[HISS] IrRh2Te3S6 (C2/m, monoclinic): volume = 21 Å^3/atom